Simulation summary

BaCa₂S₃ in Immm by SevenNet-l3i5 (machine-learned potential) -> B0 44 GPa
SnPb3F4Br4 in Cm, -1.6% uniaxial strain along [010] by rVV10 -> minimum optical phonon frequency ω_min at the Γ point (imaginary modes negative) 27.82 cm^-1
BeTe in F4̄3m, +3.38% shear strain between [110] and [001] by PBEsol -> strain energy per atom 3.964 meV/atom, shear stress τ 1.700 GPa
MgAgAl₄ in C2/m, +2.4% biaxial strain in the (001) plane, other dimensions held by HSE06 -> mean density of states in a window of roughly ±0.2 eV centred on EF 0.289 states/eV per atom, strain energy per atom 9.051 meV/atom, average in-plane stress (tensile positive) 3.154 GPa
omega-Zr by HSE06 (remark: without LO-TO splitting) -> highest phonon wavenumber at q = 0 (without LO–TO splitting) 166 cm^-1
ordered Ba₀.₅Sr₀.₅Se₀.₅Te₀.₅ in R3m by r2SCAN -> me* 0.39 m0
Tl₂GeSeTe in P2₁/m by PBEsol -> minimum optical phonon frequency ω_min at the Γ point (imaginary modes negative) 20.63 cm^-1
CoNbO3 in R-3 by LDA (remark: not the ground state) -> calculated band gap Eg 0.00 eV
IrPdCuGa in F4̄3m, -2% biaxial strain in the (001) plane by HSE06 -> mean density of states in a window of roughly ±0.2 eV centred on EF 0.229 states/eV per atom, Fermi-surface average of vF 8.347 10⁵ m/s, strain energy per atom 7.060 meV/atom, average in-plane stress (tensile positive) -4.004 GPa
SrIrRh in Imma by r2SCAN -> lattice constant a 5.287 Å, b 5.529 Å, cell length c 7.790 Å, density ρ 11.16 g/cm^3, mean NN distance 2.836 Å
ordered Cs₀.₅K₀.₅CdAs₀.₅P₀.₅ in C2/m by r2SCAN -> ΔEf -0.50 eV per atom
YScN₂ in Pmmn, +1.5% biaxial strain in the (001) plane by r2SCAN -> lattice constant a 3.368 Å, b 4.806 Å, cell length c 6.618 Å, density ρ 5.018 g/cm^3, mean NN distance 2.321 Å, distance from scandium to the closest atom in its first coordination shell 2.281 Å
La₂ZnTiO₆ in R3̄ by r²SCAN+D3(BJ)-ATM -> εs 61.4 [experiment: La(Zn0.5Ti0.5)O3 (alloy, P21/c): static permittivity 34 (ceramic, at microwave frequency)]
In₂PbBr₂I₂ in C2/m, +2.4% biaxial strain in the (100) plane, other dimensions held by PBEsol (remark: without LO-TO splitting) -> highest phonon wavenumber at q = 0 (without LO–TO splitting) 110 cm^-1
NaAcSeTe in R3m by PET-OMat-S (machine-learned potential) -> ΔEf -1.56 eV per atom
pseudocubic Si3P4 in P-43m, -1.5% biaxial strain in the (110) plane by PBEsol -> volume per atom 17.8 Å³/atom